First-principles data

compound; symmetry; case; theory; remark; result; experiment
ordered CoGe0.25Si0.75; R3; Va_{Co}^0 defect (next to 6 Co, 1 Ge and 6 Si), 32-atom supercell; GGA-PBEsol; -; "mean outward relaxation of the nearest neighbours around the defect -0.030 Å; largest atomic shift in the host crystal 0.114 Å"; -
InBAl2Sb4; Pmm2; Va_{B}^0 defect, 32-atom supercell; GGA-PBEsol; -; electronic DOS in a window of about ±0.4 eV centered on the Fermi energy 0.256 states/eV per atom; -
ordered Si0.375Ge0.625; Pmm2; Va_{Si}^0 defect (next to 3 Ge and 1 Si), +0.75% biaxial strain in the (100) plane (cubic {110}), 32-atom supercell; GGA-PBEsol; -; calculated energy gap between occupied and unoccupied states 0.000 eV; -
Ga7FeSe8; P3m1; close pair; GGA-PBEsol; doubtful: it includes the strain energy of another functional's geometry; E_int of the pair (< 0 for attraction) -0.286 eV; -
(110)-oriented CaF2-type nickel disilicide surface; -; 7.6-Å-thick slab; GGA-PBE; -; workfunction 4.49 eV; NiSi2 (Fm-3m): work function 5.03 eV
orthorhombic tridymite (silicon(IV) oxide); C222_1; (110)-oriented surface, 4.4-Å-thick slab; PBE+D3(BJ); -; calculated band gap Eg 5.37 eV; bulk SiO2 (α-quartz, P3121): band gap 8.9 eV
WSeS; P-6m2; neutral W vacancy (next to 6 S), 24-atom cell, from the pure elements; PBE+D3(BJ); -; E_f 6.30 eV; -
indium monobromide (InBr); Cmcm; S_{Br} defect, 1/12 substitution; rev-vdW-DF2; -; "unit-cell parameter a 4.555 Å; unit cell dimension b 12.23 Å; cell length c 4.395 Å; average bond length at the dopant site (5 nearest neighbors) 2.856 Å; relative variation of the volume per atom -4.944 %"; -
(10-10)-oriented TiMoC2 surface; R-3m; 3.5-Å-thick slab; SevenNet-0 (machine-learned potential); -; E_surf 2.35 J m-2; -
(11-20)-oriented HfTiC surface; R3m; 6.3-Å-thick slab; DFT-LDA; doubtful: it includes the strain energy of another functional's geometry; E_surf 3.28 J m-2; -
MoFe2B4; Immm; Va_{B}^0 defect (5-fold site), 35-atom host supercell, chemical potentials taken from the elemental phases; GGA-PBEsol; -; E_f 0.93 eV; -
MoSi2-type Cr2Al; -; Pb_{Al} defect, 1/9 substitution; GGA-PBE; -; "unit-cell parameter a 2.976 Å; cell length c 8.752 Å; average bond length at the dopant site (14 nearest neighbors) 2.819 Å; relative variation of the volume per atom 2.500 %"; -